Simulation summary

Crystal & Symmetry & Case & lab value & Theory & Result \\
\hline
Ba$_2$CuO$_2$I & No. 11 & - & - & HSE06 hybrid DFT & calculated electronic band gap 3.9 eV \\
Sr$_8$Ga$_7$ & No. 198 & - & - & r2SCAN meta-GGA & ΔH$_f$ -0.5 eV atom⁻¹ \\
(2 1 0) ScPtAl surface & No. 62 & - & - & r2SCAN meta-GGA & workfunction 4.0 eV \\
alpha-titanium & - & no spin & Ti (α (hcp), P63/mmc): bulk modulus = 105.1 GPa & r2SCAN meta-GGA & bulk modulus B 118 GPa \\
HgInPSe & No. 160 & - & - & r²SCAN+rVV10 & cell volume per atom 27 Å3/atom \\
thallium calcium bromide (TlCaBr$_3$) & No. 63 & - & - & r²SCAN's bands and phonons, by Fröhlich's formula & Fröhlich polaron coupling constant for the carrier type with stronger coupling, using phonons from r2SCAN 7.3 \\
(0 1 0) Ti$_2$ZnO surface & No. 63 & - & - & r2SCAN meta-GGA & surface energy γ 1.7 J/m2 \\
CuMnVO$_4$ & No. 63 & - & - & r²SCAN+U & mass density 4.79 g cm⁻³; signed distance to the hull of all other phases (positive above) 25 meV per atom \\
Ag$_5$SbS$_4$ & No. 36 & - & - & r²SCANh & net magnetization 0.0 μ_B/atom \\
(1 0 0) Ag$_2$CdGeS$_4$ surface & No. 7 & - & - & r²SCAN+rVV10 & surface energy γ 0.5 J/m2 \\
MgGeBr$_4$ & No. 10 & - & - & r²SCAN+rVV10 & bulk modulus B 20 GPa \\
Ti$_2$Ge$_3$Si & No. 20 & argon interstitial defect (Ar$_{i}$) & - & r2SCAN meta-GGA & change in the cell's net magnetic moment due to a single argon interstitial 0.00 μ_B \\